First-principles data

Q: What does PBE+D3(BJ) give for a freestanding sheet of WSSe in P-3m1, No. 164 (2L)?
A: The cleavage energy E_cl is 0.6 J m-2.